Computed values

| crystal | symmetry | system | functional | remark | result |
|---|---|---|---|---|---|
| bare cubic TaN(100), distorted | - | reaction Ru(dmpd)2 → C14H21Ru* + H* (by C-H scission, on the surface's metal atoms; Ru(dmpd)2 = bis(2,4-dimethylpentadienyl)ruthenium), 1.54 nm² supercell | RPBE//r2SCAN+rVV10 | r2SCAN+rVV10 missed its lab check on barriers; its electronic state is in doubt; other bonds change too; the ideal slab's distortion is peculiar to this cell | transition-state energy (relative to the separated reactants) -0.88 eV |
| polar orthorhombic Hf0.5Zr0.5O2 (space group 29) with a cation-site Ti fraction of 6.25% | - | film orientation (111), biaxial strain -1%, alloy model: one Hf15Zr15Ti2O64 SQS, domain state: single, tensor axes: 1 = long axis, 3 = P direction from the fluorite reference | r²SCAN | not checked against measurements | piezoelectric constant d33,f of a clamped film (along its normal) -2.66 pm/V |
| the gas-phase silylation Al(CH3)2Cl + Si2H6 → Al(SiH3)(CH3)Cl + SiH3CH3 | - | - | ωB97X-D3(BJ) | - | Al-Si distance (new bond in the first product) 2.43 Å; Al-Si Mayer bond order (new bond in the first product) 0.93; Hirshfeld charge on the Al in the first product 0.48 e; Si-C distance (new bond in the second product) 1.87 Å; Si-C Mayer bond order (new bond in the second product) 1.10; Hirshfeld charge on the Si in the second product 0.31 e |
| diamond cubic elemental silicon | #227 | fluorine interstitial defect, defects of charge -1 at 1 × 10²⁰ cm⁻³, no scattering by free electrons or holes | HSE06 (partly with r2SCAN force constants) + T-matrix and Boltzmann transport | the same calculation in r2SCAN missed its lab check on dopants that give free carriers | lattice thermal conductivity at 300 K (free paths limited by boundaries to 20 nm) 14.5 W/(m K); lattice thermal conductivity at 300 K (free paths limited by boundaries to 100 nm) 29.4 W/(m K); lattice thermal conductivity at 300 K (free paths limited by boundaries to 1000 nm) 52.2 W/(m K) |
| aqueous-phase reaction Ge(SiH3)2(OH)-GeH3 + HF2⁻ (Ge–Ge cleavage, SiGe cluster model) | - | with 3 extra water molecules treated explicitly, 1 mol L⁻¹ etchant, direct pathway involving no adduct | ωB97M-V/C-PCM//B3LYP-D4 | this method missed its lab check; ωB97M-V's barriers for Ge and SiGe are far above those from measured etch rates | Gibbs energy barrier at 25 °C (largest rise from the reactants or any minimum reached first) 137.0 kJ/mol; log10 of the Eyring rate per bond in s⁻¹ (25 °C, 1 mol/L of etchant) -11.2 |
| gaseous TiCl(OEt) | - | name: chloro(ethoxo)titanium | binary-encounter-Bethe (BEB) theory on Hartree-Fock orbitals with an ωB97M-V threshold | not checked against measurements; Hartree-Fock's electronic state may differ from DFT's | total electron-impact ionization cross section at 8 eV 0.0598 Å²; total electron-impact ionization cross section at 10 eV 0.250 Å²; total electron-impact ionization cross section at 12 eV 0.460 Å²; total electron-impact ionization cross section at 15 eV 1.94 Å²; total electron-impact ionization cross section at 20 eV 4.88 Å²; total electron-impact ionization cross section at 30 eV 9.05 Å² |
| amorphous CaMgSi2O6 with one added Al atom | - | net charge 0, mean of per-cell minimum-energy sites | r²SCAN | this method missed its lab check; a learned potential made the glass; charge or spin leaves the guest in some cells | distance from Al to its nearest atom 1.71 Å |
| SiO2(101) (α-cristobalite, 4.9 single silanols/nm²) | - | band of the bend of CH bonded to two C and Hf (the 4th highest in wavenumber of 5 such; 2 modes per cell) at the reacting site before the step O-Hf(C5H5)(NMe2)2* → O-HfH(C5H5)(NMe2)* + MeN=CH2 (earlier: HfCp(NMe2)3 binds at O-H and loses NMe2 as HNMe2), cell area 1.6 nm² | GGA-PBEsol | not checked against measurements; rough, from few k-points | infrared intensity (per cell, summed over both in-plane directions) 5.2 km/mol |
| reaction Ru(CH2C(CH)CH2)(CO)3* → Ru(CO)3* + CH2C(CH)CH2* on Ru/Si-terminated CsCl-type RuSi(110) | - | - | optB88-vdW//rev-vdW-DF2 | the same calculation in rev-vdW-DF2 missed its lab check | activation barrier from the adsorbed reactant 1.00 eV |
| gas-phase reaction MoO2(OMe)2 → MoO2(OMe) + OMe | - | - | CCSD(T)//PBE0-D3(BJ) | not checked against measurements | bond dissociation enthalpy at 298 K 403.9 kJ/mol |
| HCO* → CO* + H* on the Al-terminated Al3Ta(110) surface | - | - | rev-vdW-DF2 | not checked against measurements | reaction energy (each species adsorbed separately) 0.34 eV |
| gas-phase dissociative ionization e⁻ + HfEt(NMe2) → Hf(NMe2)⁺ + C2H5 + 2 e⁻ | - | - | ωB97M-V//ωB97X-D3(BJ) | not checked against measurements; the spin-orbit correction may lower a closed shell slightly too much | thermochemical threshold energy at 0 K 8.67 eV |
| a-Ga-Zn-O (cation ratio Ga:Zn = 1:2) | - | O atom (bonded to 1 Ga and 3 Zn; 3.70 Å from the defect) at an O vacancy (charge +2; the missing O was bonded to 1 Ga and 2 Zn; nearest metals Zn at 2.1 Å, Ga at 2.5 Å, Zn at 2.5 Å, Ga at 2.6 Å and Ga at 3.7 Å) | HSE06 on r2SCAN geometries | such values missed their lab check; a learned potential made the glass; the sign means little, as η is near 1 | quadrupole coupling C_Q of ¹⁷O -2.19 MHz |
| gaseous Zr(NEt2)2 | - | name: bis(diethylamido)zirconium | binary-encounter-Bethe (BEB) theory on Hartree-Fock orbitals with an ωB97M-V threshold | not checked against measurements; its ionization threshold is unsure; Hartree-Fock's electronic state may differ from DFT's; a ground state's spin is unsure; spin-contaminated | total electron-impact ionization cross section at 50 eV 29.6 Å²; total electron-impact ionization cross section at 70 eV 31.2 Å²; total electron-impact ionization cross section at 100 eV 30.2 Å²; total electron-impact ionization cross section at 200 eV 23.8 Å²; total electron-impact ionization cross section at 500 eV 13.9 Å²; total electron-impact ionization cross section at 1000 eV 8.41 Å² |
| CF3C(O)CC(CF3)O/Cu(111) adsorption system | - | - | RPBE//rev-vdW-DF2 | the same calculation in rev-vdW-DF2 missed its lab check | formation energy (against H2O(g), CH4(g), HF(g) and H2(g)) 12.85 eV |
| wurtzite GaN with 33.3% Lu on the cation sublattice | - | σ = 0, Ga32Lu16N48 SQS (one configuration), homogeneous P reversal, wurtzite → h-BN-like → inverted wurtzite | LDA | the same calculation in r2SCAN+rVV10 missed its lab check; real films switch at far lower fields | intrinsic coercive field from the path's steepest slope (forward) 21.0 MV/cm; intrinsic coercive field from the path's steepest slope (backward) 21.0 MV/cm |
| a-In–Ga–Zn–O with cation ratio In:Ga:Zn = 2:1:1 | - | Ga atom (bonded to 4 O; 3.22 Å from the defect) at an O vacancy holding one H (charge -1; as H on metal; the missing O was bonded to 2 In and 1 Ga; nearest metals Ga at 1.5 Å, In at 1.7 Å, In at 2.3 Å, Ga at 3.8 Å and In at 3.9 Å) | HSE06 on r2SCAN geometries | such values missed their lab check; a learned potential made the glass; metals trap two of the electrons, and in HSE06 such forms are almost never as stable as charge +1 | quadrupole coupling C_Q of ⁷¹Ga 17.6 MHz |
| antipolar Pbca HfO2 (010) slab in vacuum (6 cation layers) | - | indexing cell 10.0 Å × 5.2 Å × 5.0 Å, H2O uptake of 2 per 50 Å² per side | one-shot HSE06 on r2SCAN+rVV10 orbitals and geometries | this method missed its lab check; sensitive to the arrangement of H; the k-mesh can miss a band edge | ionisation energy (from the bulk band edge, mean of both faces) 7.97 eV |
| h-BN | P63/mmc | C on B's site, at the measured lattice, charge 0, spin 1/2, about C3v symmetry, nucleus: B with 3 N at 1.44 to 1.45 Å, 2.49 Å from the atom with the most spin, mean of 6 alike | HSE06 | - | quadrupole coupling eQVzz/h of ¹¹B 3.46 MHz; field-gradient asymmetry η 0.10; net spin on the atom (in its Voronoi cell) 0.032 electrons; net s spin on the atom (in its PAW sphere) 0.001 electrons; net p spin on the atom (in its PAW sphere) 0.016 electrons |
| a-In–Ga–Zn–O with cation ratio In:Ga:Zn = 2:1:3 | - | Zn atom (neighbours O at 1.99, 2.00, 2.07, 2.12 and 2.16 Å; nearest metal Zn at 3.03 Å; 4.48 Å from the defect) at interstitial H (charge 0; as H on metal; nearest metals Zn at 1.7 Å, Zn at 1.7 Å, Zn at 2.6 Å, Zn at 2.8 Å and Zn at 3.1 Å) | r²SCAN | a learned potential made the glass; the isotropic part lacks core polarization; this form is never the stable one in HSE06 | isotropic ⁶⁷Zn hyperfine coupling -15.8 MHz; principal ⁶⁷Zn hyperfine value (smallest in size) -11.8 MHz; principal ⁶⁷Zn hyperfine value (middle in size) -14.6 MHz; principal ⁶⁷Zn hyperfine value (largest in size) -21.0 MHz |
| cubic BAs | F-43m | Mo on B's site, charge +1, 2 unpaired electrons | GGA-PBEsol | from a small supercell, whose images affect the defect strongly | distance from Mo to As (the 4 nearest As) 2.36 Å; stretching force constant between Mo and As (the 4 nearest As) 15.1 eV/Å² |
| reaction Ti(N(CH3)2)Cl* → Ti(N(CH3)2)* + Cl* on Si-terminated C49-TiSi2(021) (axes a < c < b) | - | - | rev-vdW-DF2 | this method missed its lab check | activation barrier from the adsorbed reactant 0.81 eV |
| gaseous Fe(CO)2 | - | name: dicarbonyliron | B2GP-PLYP-D3(BJ)//ωB97X-D3(BJ) | not checked against measurements; the double hybrid and the other functionals disagree; spin-contaminated | vertical electron affinity -0.07 eV |
| C (carbon) | #227 | substitutional zirconium | DD-RSH-CAM | less sure for a partly filled d or f shell | transition level above valence band (+1/0) 0.65 eV; transition level below conduction band (+1/0) 4.91 eV |
| gas-phase reaction HfCp(NMe2)3 + H2O → HfCp(NMe2)2(OH) + HNMe2 | - | - | PBE0-D3(BJ) | - | magnitude of the transition state's imaginary frequency 267 cm-1; O-H distance in the transition state (breaking bond) 1.077 Å; Hf-N distance in the transition state (breaking bond) 2.243 Å; N-H distance in the transition state (forming bond) 1.475 Å; Hf-O distance in the transition state (forming bond) 2.387 Å |
| CH3C(CH)C(CH3)CHO/Ru(10-15) adsorption system | - | - | RPBE//rev-vdW-DF2 | the same calculation in rev-vdW-DF2 missed its lab check | formation energy (against CH4(g), H2O(g) and H2(g)) 6.67 eV |
| a-In–Ga–Zn–O with cation ratio In:Ga:Zn = 3:1:2 | - | O atom (bonded to 3 In and 1 Zn; 3.78 Å from the defect) at an O vacancy holding two H (charge +2; as one H on metal and a hydroxyl; the missing O was bonded to 2 In and 1 Ga; nearest metals Ga at 1.8 Å, In at 2.2 Å, In at 2.4 Å, Ga at 3.4 Å and Zn at 3.5 Å) | HSE06 on r2SCAN geometries | such values missed their lab check; a learned potential made the glass; the sign means little, as η is near 1 | quadrupole coupling C_Q of ¹⁷O 1.47 MHz |
| clean TiN(100) | - | WF6 adsorbed on a full inhibitor layer of acetic acid (bound by AcOH → C2H3O2* + ½ H2; 5.6 per nm²), less one molecule per cell,, A = 1.78 nm², P = 10 Pa | transition-state theory on rev-vdW-DF2//r2SCAN+rVV10 | not checked against measurements; with estimated vibrations | log10 of the equilibrium fractional coverage by the intact molecule, ignoring reactions (400 °C) -0.3 |
| B* on Rh(111) with 13.9 pre-adsorbed F* per nm² | - | surface cell area 1.01 nm² | rev-vdW-DF2 | this method missed its lab check on clean surfaces | formation energy (against BH3(g) and H2(g)) 0.32 eV; change in adsorption energy from the clean surface (positive if weaker) 1.61 eV |
| a-InGaZnO4 obtained at a quenching rate of 270 K ps⁻¹ | - | Ga atom (bonded to 4 O; 3.61 Å from the defect) at an O vacancy holding two H (charge +2; as one H on metal and a hydroxyl; the missing O was bonded to 2 In and 2 Zn; nearest metals Zn at 1.7 Å, Zn at 1.9 Å, In at 2.9 Å, In at 3.4 Å and Ga at 3.5 Å) | HSE06 on r2SCAN geometries | such values missed their lab check; a learned potential made the glass; includes a lasting rearrangement of the glass | quadrupole coupling C_Q of ⁷¹Ga -11.4 MHz |
| elementary step Si3H8* → SiH3SiH2* + SiH3* on Si-terminated PtSi(011) (b < a < c setting) | - | - | harmonic transition-state theory on RPBE//rev-vdW-DF2 | - | log10 of the backward rate constant in s⁻¹ (300 °C, per site at unit coverages) -7.7; log10 of the reaction probability per collision from the gas (300 °C) -14.2 |
| aqueous cleavage of the Hf-O bond of Hf(OH)3-OAl(OH)2(H2O) (a cluster model of doped or mixed HfO2) by HF2⁻ | - | 3 additional explicit waters, etchant concentration 1 mol/L, via initial coordination of the entering group to the metal | PBE0-D3(BJ)/SMD//B3LYP-D4 | this method missed its lab check; includes the metal's uptake of water; the metal may hold too few waters; forms with a further bridge, which can be much lower, were left out | Gibbs energy of the reactant complex relative to the separated reactants (25 °C) -53.9 kJ/mol; Gibbs energy of the first transition state relative to the separated reactants (Hf-F forms, 25 °C) -15.2 kJ/mol; Gibbs energy of the first intermediate relative to the separated reactants (with the bond whole and a new group other than water on the metal, 25 °C) -98.8 kJ/mol; Gibbs energy of the second transition state relative to the separated reactants (Hf-F forms, 25 °C) -49.4 kJ/mol; Gibbs energy of the second intermediate relative to the separated reactants (with the bond whole and a new group other than water on the metal, 25 °C) -121.5 kJ/mol; Gibbs energy of the third transition state relative to the separated reactants (Hf-O breaks, 25 °C) -72.9 kJ/mol |